IrRhAl2 (P4/mmm), (001) in-plane biaxial strain of +1%
functional: PET-OMat-S (machine-learned potential)
lowest q = 0 optical phonon frequency ν_opt (minus sign if imaginary): 117.1 cm-1